When a nickel-for-zirconium substitution in t-zirconium oxide is calculated with DFT (r2SCAN), the Bader charge on Ni for defect charge state q = +6 is 1.65 e, the Bader charge on Ni for defect charge state q = +5 is 1.63 e, the Bader charge on Ni for defect charge state q = +4 is 1.63 e, the Bader charge on Ni for defect charge state q = -1 is 1.57 e, the Bader charge on Ni for defect charge state q = -2 is 1.33 e and the Bader charge on Ni for defect charge state q = -3 is 0.77 e.
We ran r2SCAN with a full core hole on the mean spectrum of 8 random O atoms in low-density a-InGaZnO4 (ρ = 5.24 g/cm³) (quenched sample no. 3, free of defects, convolved with a 1 eV broadening function, energies calibrated on the observed peak of ZnO) (remark: such values missed their lab check; a learned potential made the glass) and found that its X-ray absorption onset E_onset at the O K edge (0.25 Mb criterion) is 532.01 eV, its spectral centroid Ec of the oxygen K-edge absorption in the range 528 to 548 eV is 538.48 eV, its O K-edge XAS peak position (1st of 2 peaks) is 533.9 eV and its O K-edge absorption peak energy (2nd of 2 peaks) is 536.1 eV.
When the reaction C4H7O* → C3H7* + CO* at a full inhibitor layer of butanoic acid (bound by nPrCOOH → C4H7O* + O* + ½ H2; 3.9 per nm²) on bare Mo(110) slab (1.54 nm² supercell) is calculated with transition-state theory on r2SCAN+rVV10 (remark: this method missed its lab check on layers' densities and losses), the Arrhenius activation energy in the forward direction at 250 °C is 1.39 eV, the forward Arrhenius parameter lg(A/s⁻¹) at 250 °C is 13.2, the log10 of the forward rate constant in s⁻¹ at 250 °C is -0.2 and the log10(r_fwd / s⁻¹) per site at 250 °C, reverse reaction neglected is -0.2.
We ran DD-r2SCAN on a chlorine-for-sulfur substitution in zinc blende ZnS (charge-state-specific ground-state geometry) (remark: not checked against measurements) and found that its isotropic elastic dipole in charge state +1 with the Fermi level at the VBM (positive for lattice expansion) is 4.1 eV.
When the reaction [C4H9S]* + Ru(C6H6)(chd) → [C4H9S]Ru(C6H6)* + chd (Ru(C6H6)(chd) = (benzene)(1,3-cyclohexadiene)ruthenium) at a full inhibitor layer of butanethiol (bound by BuSH → C4H9S* + ½ H2; 5.6 per nm²), less one molecule per cell, on bare (100) face of TiN (A = 1.78 nm², P = 10 Pa) is calculated with transition-state theory on optB88-vdW//r2SCAN+rVV10 (remark: not checked against measurements; a higher saddle may lie on the way; from a constrained structure, not a true saddle; the reference layer relaxed to a lower form; with estimated vibrations), the log10 of the net rate per site in s⁻¹ at 150 °C, for this reaction in the absence of competing ones is -42.0, the log10 of the net rate per site in s⁻¹ at 250 °C, for this reaction in the absence of competing ones is -34.2 and the log10 of the net rate per site in s⁻¹ at 350 °C, for this reaction in the absence of competing ones is -28.8.
When gaseous InEt2(hmds) (name: (bis(trimethylsilyl)amido)diethylindium (INCA-1)) is calculated with ωB97M-V without VV10//ωB97X-D3(BJ), the electric dipole moment is 1.42 D.
When an O atom (neighbours Zn at 1.88 Å (which has 3 O), Zn at 1.94 Å (4 O), In at 2.03 Å (6 O); 3.02 Å from the defect) at an O vacancy (charge 0; the missing O was bonded to 1 In and 3 Zn; nearest metals Zn at 1.5 Å, Zn at 1.6 Å, In at 2.0 Å, Zn at 3.1 Å and Ga at 3.6 Å) in amorphous mixed oxide of indium, gallium and zinc in the atomic proportions 2:1:2 (1 eV broadening, energies calibrated against the measured ZnO peak) is calculated with r2SCAN with half a core hole (remark: not checked against measurements; a learned potential made the glass), the O K-edge absorption cross section at the 1st of 5 peaks is 0.99 Mb, the O K-edge XANES peak height (absolute cross section, 2nd of 5 peaks) is 0.87 Mb, the O K-edge absorption cross section at the 3rd of 5 peaks is 0.86 Mb, the O K-edge absorption cross section at the 4th of 5 peaks is 0.72 Mb and the O K-edge absorption cross section at the 5th of 5 peaks is 0.44 Mb.
We ran r2SCAN+rVV10 on rock salt-type Al0.67Sc0.33N:In (12.5% of cations) (stress-free, Al26Sc16In6N48 SQS supercell, one configuration) (remark: not checked against measurements) and found that its unit-cell dimension a is 4.297 Å.